We ran PBEsol on InTe (No. 225) and found that its bulk modulus B is 49 GPa. When it is measured, the bulk modulus is 69.7 GPa (6-coordinate).

We ran MACE-MPA-0 (machine-learned potential) on Br4KRb2Tl (No. 10) and found that its bulk modulus B is 13 GPa.

When BiYZr (No. 139) is calculated with HSE06, the bulk modulus B is 79 GPa.

We ran PBEsol on AsGa7P3Sb3 (No. 160) and found that its bulk modulus B is 64 GPa.

We ran HSE06 on Ca2FeO3 (No. 71) (remark: doubtful) and found that its bulk modulus B is 117 GPa.

When Al6Sr2Zn (No. 12) is calculated with PBEsol, the bulk modulus B is 55 GPa.

We ran SevenNet-0 (machine-learned potential) on GePd6Si2 (No. 189) (remark: doubtful: it relaxed to a cell whose proportions differ from the given one's by over 8%) and found that its bulk modulus B is 157 GPa.

We ran PET-MAD-S 1.6 (machine-learned potential) on BePb2SnTe4 (P2/m) and found that its bulk modulus B is 42 GPa.